## Ba₂Cu₂O₃ in C2/m
DFT-r2SCAN results
strongest infrared line wavenumber: 640 cm⁻¹
integrated intensity of the strongest infrared absorption band: 813 km/mol
ΣI_IR: 2744 km/mol
highest polar longitudinal optical phonon frequency: 802 cm⁻¹

## Ba2ZnUO6 in Fm-3m
DFT-r2SCAN results
strongest infrared line wavenumber: 552 cm⁻¹
integrated intensity of the strongest infrared absorption band: 4071 km/mol
ΣI_IR: 8011 km/mol
highest polar longitudinal optical phonon frequency: 665 cm⁻¹

## InSe3 in P1
r2SCAN+rVV10 and r2SCAN results
strongest infrared line wavenumber: 175 cm⁻¹
integrated intensity of the strongest infrared absorption band: 63.3 km/mol
ΣI_IR: 524 km/mol
highest polar longitudinal optical phonon frequency: 239 cm⁻¹

## RbSrCl3 in Pnma
r2SCAN+rVV10 and r2SCAN results
strongest infrared line wavenumber: 217 cm⁻¹
integrated intensity of the strongest infrared absorption band: 130 km/mol
ΣI_IR: 613 km/mol
highest polar longitudinal optical phonon frequency: 262 cm⁻¹

## CoMnO₄ in Pmc2₁
r2SCAN+U+rVV10 and HSE06 results
strongest infrared line wavenumber: 519 cm⁻¹
integrated intensity of the strongest infrared absorption band: 1832 km/mol
ΣI_IR: 5493 km/mol
highest polar longitudinal optical phonon frequency: 724 cm⁻¹

## Zr₁₁VO₂₄ in Pmm2
r2SCAN+U and HSE06 results
strongest infrared line wavenumber: 463 cm⁻¹
integrated intensity of the strongest infrared absorption band: 7968 km/mol
ΣI_IR: 46743 km/mol
highest polar longitudinal optical phonon frequency: 790 cm⁻¹

## Sr₃LaNb₃O₁₂ in R3
DFT-r2SCAN results
strongest infrared line wavenumber: 214 cm⁻¹
integrated intensity of the strongest infrared absorption band: 3216 km/mol
ΣI_IR: 23441 km/mol
highest polar longitudinal optical phonon frequency: 841 cm⁻¹

## alpha-beryllium diiodide in Ibam
r2SCAN+rVV10 and r2SCAN results
strongest infrared line wavenumber: 374 cm⁻¹
integrated intensity of the strongest infrared absorption band: 609 km/mol
ΣI_IR: 998 km/mol
highest polar longitudinal optical phonon frequency: 480 cm⁻¹